Calculated properties

Ta3SbN4O4 [Cm]; GGA-PBE (remark: doubtful); effective mass of electrons 1.00 m_0
In2NAs [P3m1]; r²SCAN; near-Fermi-level density of states (DOS, window half-width ≈ 0.4 eV) 0.123 states/eV per atom